bond-breaking step MoF6* → MoF5* + F* on fluorine-precovered molybdenum (110), 10.7 F nm⁻², 1.12 nm² cell | optB88-vdW//rev-vdW-DF2 (remark: the same calculation in rev-vdW-DF2 missed its lab check on clean surfaces' barriers; the layer rearranges into a higher form than its reference, and a lower one may exist; the layer has a lower arrangement that the search missed; DFT didn't follow the whole path) | reaction barrier measured from the adsorbed reactant: 0.31 eV
loss of one H atom from adsorbed CCC(CH3)CO to the Ru(10-15) surface, leaving CCC(CH2)CO* and H* | RPBE//rev-vdW-DF2 | reaction barrier measured from the adsorbed reactant: 1.09 eV
cyclo[CH2CH2CH2CH2CH2CH2CH2CH]_ads → cyclo[CH2CH2CH2CH2CH2CH2CHCH]_ads + H_ads at the rhodium (211) surface | RPBE//rev-vdW-DF2 | reaction barrier measured from the adsorbed reactant: 0.14 eV